SiO2 (amorphous, F coverage 4.1 nm⁻²), etch step (*O)2SiF2 + HF(g) + HF(g) → (*O)SiF3 + *OH + HF(g) (HF breaking the Si-O back bond, with a second HF as the proton's relay), Si site with initial bond lengths Si-F 1.56, 1.58 Å and Si-O 1.60, 1.61 Å, breaking the 1.61 Å bond, 1.45 nm² cell; transition-state theory on HSE06-D3(BJ)//r2SCAN+rVV10 (remark: r2SCAN+rVV10 missed its lab check on barriers; a lower adsorbed state, with the proton already passed, may exist; one patch of a glass that a learned potential made; one site of one small amorphous model; the surface is metastable, as it has a lower form); log10 of the rate constant of crossing the barrier in s⁻¹ (from the adsorbed state, 25 °C) 0.5; log10 of the rate constant of crossing the barrier in s⁻¹ (from the adsorbed state, 250 °C) 5.2; log10 of the rate constant of crossing the barrier in s⁻¹ (from the adsorbed state, 600 °C) 7.7
β-phase Si3N4 (10-10) surface functionalized with NH2 at 4.5 groups/nm² and NH at 4.5 groups/nm², etch step (*N)3Si(NH2) + HF(g) → (*N)3SiF + NH3(g) (HF replacing NH2), 1.32 nm² slab model; r2SCAN+rVV10; zero-point correction to the adsorption energy before reaction 0.06 eV; zero-point correction to the reaction energy (from the separated reactants to the separated products) 0.03 eV
a-GaZnO (Ga:Zn = 5:1), O atom (bonded to 4 Ga; to 3 Ga without the defect; 2.34 Å from the defect) at interstitial H (charge -1; as H on metal; nearest metals Ga at 1.7 Å, Ga at 2.0 Å, Ga at 2.2 Å, Ga at 2.7 Å and Ga at 2.9 Å); r²SCAN (remark: not checked against measurements; a learned potential made the glass; usually not the lowest form at this charge; without the cell's charged background, about 0.2 eV higher per unit of positive charge; with the core hole its sign may differ); initial-state O 1s binding-energy shift (relative to its element's mean in the defect-free film) -0.49 eV; initial-state O 1s binding-energy shift (relative to the same atom without the defect) -0.28 eV
clean (0001) facet of Ru, reaction Ru(EtCp)(dmpd) → C14H19Ru* + H* (by C-H scission; Ru(EtCp)(dmpd) = (2,4-dimethylpentadienyl)(ethylcyclopentadienyl)ruthenium), slab cell with a surface area of 1.01 nm²; r2SCAN+rVV10 (remark: this method missed its lab check on barriers; a lower path may exist); transition-state energy (relative to the separated reactants) -1.65 eV
a Si dangling bond (backed by two Si and one O) near the interface of Al2O3 on Si(001), 0.6 Å into the Si from interface 1, the upper (001) face of Si against Al2O3, total charge 0, reaction: Si-H → bare Si + H in a nearby bond; r2SCAN + harmonic transition-state theory (remark: one path at one site in one model; more than one step, with one saddle converged; only H's modes are counted; no tunnelling; the same calculation in HSE06 missed its lab check); kinetic isotope effect on the forward rate, hydrogen over deuterium (at 125 °C) 1.9; kinetic isotope effect on the forward rate, hydrogen over deuterium (at 400 °C) 1.6; kinetic isotope effect on the reverse rate, hydrogen over deuterium (at 125 °C) 1.8; kinetic isotope effect on the reverse rate, hydrogen over deuterium (at 400 °C) 1.5
rutile TiO2 codoped with 1 Zn_Ti and 1 W_Ti per 8 f.u., lowest-energy arrangement identified, zero stress, space group P1, ideal rutile cell setting with a ≤ b; GGA-PBEsol (remark: not checked against measurements; functionals give different space groups; the cell is polar, so this may be a frozen ferroelectric's response; undoped rutile TiO2 comes out much too soft; includes local shifts around the defects); ionic polarization from formal charges 9.7 μC/cm²
amorphous InGaZnO4, O atom (bonded to 3 In; 2.94 Å from the defect) at an O vacancy (charge +2; the missing O was bonded to 2 In, 1 Ga and 1 Zn; nearest metals In at 2.3 Å, In at 2.3 Å, Zn at 2.5 Å, Ga at 2.9 Å and Ga at 3.2 Å); r²SCAN (remark: such values missed their lab check; a learned potential made the glass); quadrupole coupling C_Q of ¹⁷O 5.27 MHz; field-gradient asymmetry η 0.24
orthorhombic antipolar ZrO2 (space group No. 61, Pbca) containing aluminum on 6.25% of its cation sites and charge-balancing oxygen vacancies on 1.56% of its O sites, coherent with the (001) plane of the polar phase at +2% biaxial strain, in its own most stable orientation, one SQS supercell (Zr30Al2O63); r2SCAN+rVV10 (remark: not checked against measurements); shortest edge of the pseudocubic cell 4.936 Å; middle edge of the pseudocubic cell 5.145 Å; longest edge of the pseudocubic cell 5.362 Å
GaAs (F-43m) at a substitutional Sn doping level of 3.4×10²⁰ cm⁻³ (Ga-site dopant fraction x = 1.56%), neutral dopants on a regular lattice, r2SCAN cell of the dopant-free crystal, SOC off; TASK on r2SCAN geometries (remark: the same calculation in HSE06 missed its lab check); calculated change in the band gap on doping (between the host-like band edges) -0.049 eV
reaction AlH(acac)* → Al(acac)* + H* on Al/Ni-terminated NiAl(110), acac: acetylacetonate; harmonic transition-state theory on optB88-vdW//rev-vdW-DF2 (remark: the same calculation in rev-vdW-DF2 missed its lab check on barriers); log10 of the forward rate constant in s⁻¹ (200 °C) 11.8; log10 of the forward rate constant in s⁻¹ (300 °C) 12.1; log10 of the forward rate constant in s⁻¹ (400 °C) 12.3; log10 of the backward rate constant in s⁻¹ (300 °C, per site at unit coverages) 11.6
LaIr3Ge2 (space group P6/mmm), DFT-r2SCAN optimised crystal structure; PBEsol + Boltzmann transport with a constant mean free path (remark: the same calculation in r2SCAN missed its lab check; so anisotropic that a polycrystal's value can lie far from the mean); ordinary weak-field Hall coefficient at 295 K (negative if electron-like) (field along a) 3.42 ×10⁻¹⁰ m³/C; ordinary weak-field Hall coefficient at 295 K (negative if electron-like) (field along c) -13.2 ×10⁻¹⁰ m³/C; ordinary weak-field Hall coefficient at 295 K (negative if electron-like) (averaged over directions) -2.12 ×10⁻¹⁰ m³/C
lone Rh ad-atom on Cu(110); transition-state theory on PBEsol with r2SCAN+rVV10's prefactor (remark: the same calculation in r2SCAN+rVV10 missed its lab check on barriers); rate per path of hopping in the second easiest direction (25 °C) 4.5e-25 s⁻¹; rate per path of hopping in the second easiest direction (100 °C) 1.2e-17 s⁻¹; rate per path of hopping in the second easiest direction (250 °C) 3.4e-09 s⁻¹; rate per path of hopping in the second easiest direction (400 °C) 0.00016 s⁻¹